Crystal  Symmetry  Functional  ωp [eV]  RMS Fermi velocity [×10⁵ m/s]  ρλ [×10⁻¹⁶ Ω m²]  Lowest free-carrier plasma energy [eV]  max. plasma freq. [eV]  ρ0λ along the best axis [×10⁻¹⁶ Ω m²]
Nb2PtS4Se2  #12  r2SCAN+rVV10  2.40  5.90  52.8  0.35  4.03  19.1
Ag2Au3Zn8  C2/m  r2SCAN meta-GGA  6.86  11.2  12.5  5.77  7.78  9.76